Simulation summary

Ti2LaKO6 (100) (I-42m, no. 121), 10.9 Å film by DFT-PBEsol → calculated minimum direct energy gap 2.449 eV
LiBiBr4 (C2/m) by LDA (VWN) → calculated minimum direct energy gap 2.380 eV
Cu2Ni (010) (Immm, no. 71), 14.1 Å film by DFT-PBEsol → specific surface energy 2.19 J m⁻²
AlSc3N4 (010) (C2/m, no. 12), 6.2 Å film by DFT (r2SCAN) (remark: doubtful: the cells may differ in a second way, such as a distortion that only some of them made, so their differences needn't come from the stated change) → electron affinity χ 2.18 eV
WTeS (C2/m, no. 12), In replacing W (site 2 of 2), 25% In by PBE+D3(BJ) → calculated HOMO-LUMO energy gap ΔE_HL 0.000 eV
TiWTe4 (P-6m2, no. 187) by rev-vdW-DF2 → average DOS within approximately ±0.4 eV of the Fermi level 0.441 states/eV per atom
Cd2CaSrBr8, 2D slab by hybrid DFT (HSE06) → IP 8.25 eV
NiFe2Ru (P4/mmm, no. 123) by DFT-PBE → average DOS within approximately ±0.2 eV of the Fermi level 1.616 states/eV per atom, average Fermi velocity 1.885 10⁵ m/s, spin polarisation near the Fermi level -28.64 %, max. atomic spin moment m_s 2.864 Bohr magnetons
ZnMg5O6 (P31m, no. 157) by SevenNet-l3i5 (machine-learned potential) → mixing enthalpy with respect to P63mc ZnO and P63mc MgO -4.514 meV per atom
Ti2CTe2 (I4/mmm, no. 139), 2D slab, 2 layers by r2SCAN+rVV10 → vacuum work function 4.64 eV
WRuO4 (Cmmm) by PET-OMAD-S (machine-learned potential) → V/N 10.8 Å³/atom
L12 FeNi3, Zn replacing Fe, 25% Zn by SCAN → average DOS within approximately ±0.4 eV of the Fermi level 0.529 states/eV per atom, spin polarisation near the Fermi level -46.59 %, net spin magnetization integrated over the cell 16.97 Bohr magnetons, max. atomic spin moment m_s 3.113 Bohr magnetons
Ga2AlIn3N6 (10-10) (P31m, no. 157), 15.2 Å film by HSE06@PBE → calculated electronic band gap 1.62 eV
hexagonal-diamond germanium (11-20), 4.0 Å film, hydrogen-capped by hybrid DFT (HSE06) → calculated electronic band gap 3.49 eV
BiIn7 (P-6m2, no. 187), neutral vacant In site (site 3 of 3), 24-atom cell, In-rich by PET-OMAD-S (machine-learned potential) → E_f 0.49 eV
silicon monoarsenide, 2D slab by WC → average electron effective mass 0.25 m_e